Computed values

* ZnAl (11-20) surface [R-3m], 7.2 Å thick film: PBE+D3 (remark: doubtful: the k-mesh, or the interpolation on it, may be too coarse) near-Fermi-level density of states (DOS, window half-width ≈ 0.2 eV) 0.411 states/eV per atom
* MnCoAs (100) surface [Pmm2], 8.8 Å thick film: DFT-LDA near-Fermi-level density of states (DOS, window half-width ≈ 0.2 eV) 1.013 states/eV per atom, spin polarization near the Fermi level -10.53 %, largest local magnetic moment (spin contribution) 3.529 Bohr magnetons
* Mo (111) surface, 5.4 Å thick film: GGA-PBE near-Fermi-level density of states (DOS, window half-width ≈ 0.2 eV) 1.277 states/eV per atom
* PtNiGeSi (010) surface [P2<sub>1</sub>/m], 7.2 Å thick film: GGA-PBE near-Fermi-level density of states (DOS, window half-width ≈ 0.2 eV) 0.556 states/eV per atom